Simulation summary

HSE12s gives tetragonal FeCoPt₄Ni₂ (space group I4/mmm, #139) a calculated band gap of 0.0 eV.
HSE gives the (11-20) facet of hexagonal Ca₅ZnPb₃ (space group P6₃/mcm, #193) (9.4 Å thick layer) a calculated band gap of 0.0 eV.
HSE gives monoclinic Sc₈C₂O (space group C2/m, #12) a calculated band gap of 0.0 eV.
HSE predicts that the (11-20) facet of rhombohedral AlNbC₂ (space group R-3m, #166) (6.2 Å thick layer) has a calculated band gap of 0.3 eV.
GGA-PBEsol predicts that monoclinic Sr₂Pd₃Au₃Ga₂ (space group C2/m, #12) has a calculated band gap of 0.0 eV.
vdW-DF gives orthorhombic Li₆AsBi (space group Amm2, #38) a calculated band gap of 0.5 eV.
HSE predicts that the (010) surface of CsPdTe (space group C2/m) (9.1 Å film) has a calculated band gap of 0.6 eV.
HSE predicts that the (001) surface of Au5Cu4 (space group I4/mmm) (3.6 Å film) has a calculated band gap of 0.0 eV.
HISS+SOC gives the (010) facet of monoclinic Sr₂YSbO₆ (space group P2₁/c, #14) (5.9 Å thick layer) a calculated band gap of 4.5 eV.
r²SCAN predicts that the (010) facet of monoclinic TaNbCo₂ (space group P2₁/m, #11) (7.8 Å thick layer) has a calculated band gap of 0.0 eV.
HSEsol predicts that cubic TaOsSb (space group F-43m, #216) has a calculated band gap of 1.2 eV.
EV93 gives the (101) facet of tetragonal ThCuPO (space group P4/nmm, #129) (10.5 Å thick layer) a calculated band gap of 0.0 eV.
HSE gives the (0001) facet of rhombohedral Ti₃In₂ (space group R-3m, #166) (4.9 Å thick layer) a calculated band gap of 0.0 eV.
LDA gives the (100) facet of monoclinic Ta₃NbV (space group C2/m, #12) (19.8 Å thick layer) a calculated band gap of 0.0 eV.
r²SCAN predicts that the (10-11) facet of rhombohedral Co₂PtNi₂ (space group R-3m, #166) (6.7 Å thick layer) has a calculated band gap of 0.0 eV.
r²SCAN+D3(BJ)-ATM gives the (10-10) facet of rhombohedral MgVN₂ (space group R-3m, #166) (5.8 Å thick layer) a calculated band gap of 0.0 eV.
LDA predicts that the (110) facet of monoclinic CaMgAuAl (space group C2/m, #12) (8.1 Å thick layer) has a calculated band gap of 0.0 eV.
optB88-vdW predicts that cubic RuPdP (space group F-43m, #216) has a calculated band gap of 0.0 eV.
HSE predicts that the (10-10) facet of hexagonal La₆IrSn₂ (space group P-62m, #189) (14.7 Å thick layer) has a calculated band gap of 0.0 eV.
MS-B86bl gives the (100) surface of MnAlSi (space group P4/nmm) (9.5 Å film) a calculated band gap of 0.0 eV.
LDA gives a (001) film of NiSi (thickness ≈ 8 Å) a calculated band gap of 0.0 eV.
r²SCAN gives the (100) facet of triclinic RbCl₃ (space group P-1, #2) (22.0 Å thick layer) a calculated band gap of 2.6 eV.
GGA-PBEsol predicts that the (010) surface of Te (space group P212121) (17.0 Å film) has a calculated band gap of 0.2 eV. Experiment gives bulk Te (P3121) a band gap of 0.33 eV.
HSE gives orthorhombic Sc₈P₄Se₃S (space group Fmm2, #42) a calculated band gap of 0.0 eV.